First-principles data

A 2D sheet of HfTe2 [P-3m1] (5-layer stack) was studied in DFT (r2SCAN), where its mean density of states in a window of roughly ±0.2 eV centred on EF equals 0.226 states/eV per atom.

Within DFT (PBEsol), CsTlClBr(110) [P4mm] (6.9 Å thick film) (remark: doubtful: it includes the strain energy of another functional's geometry) is found to have a surface energy per unit area of 0.07 J/m2.

CdZnSe2(010) [Cm] (10.3 Å thick film) was studied in PET-OMAD-S+D3(BJ) (machine-learned potential), where its surface energy per unit area equals 0.55 J/m2.

Within PET-OMAD-S (machine-learned potential), a neutral Sb vacancy (V_Sb) (next to 2 Ga and 2 In) in InGa2AlSb4 [Pmm2] (32-atom supercell at -1.6% (001) epitaxial strain ({001} in tetragonal indexing), pure-element chemical potentials) is found to have a defect formation enthalpy ΔHf of 2.15 eV.